DFT results

Crystal, Space group, Functional, Result
Nb3Ta8W2, P-1, r²SCAN, density of states at the Fermi level 1.04 per eV per atom
C10H10N12NiO2, P21/c, r²SCAN+rVV10, convex hull distance ΔE_hull 238 meV per atom; E_coh per atom 4.89 eV atom⁻¹; ρ 1.93 g/cm3
AgCu2Se4Te, I-42m, r²SCAN+rVV10, calculated energy band gap 0.00 eV
BaMo2O8V, P-3m1, r²SCAN with spin–orbit coupling, orbital moment of V for c-axis magnetisation -0.046 μB; orbital moment of Mo for c-axis magnetisation -0.008 μB; orbital moment μ_L of V for spins parallel to the a axis -0.032 μB; orbital moment μ_L of Mo for spins parallel to the a axis -0.007 μB
Cs3Rb2PuO6, C2/m, r²SCAN+U, modulus of the Pu atomic spin moment with SO coupling 1.19 μB; total spin magnetic moment with spin-orbit coupling 0.97 μB per formula unit
CoCr2Ir8, C2/m, r²SCAN, density of states at the Fermi level 0.72 per eV per atom
SnTa14W, Cmmm, r²SCAN, unscreened Drude plasma frequency ħω_p 4.54 eV; smallest principal value of unscreened ħω_p 3.74 eV; lowest-energy plasmon 21.39 eV; −ε_1/ε_2 at 633 nm 0.18; solar absorptance at zero transmittance 37 %; visible light transmittance of a 10 nm film 27 %
AuCuSb, F-43m, r²SCAN, DOS at E_F with SOC 0.36 per eV per atom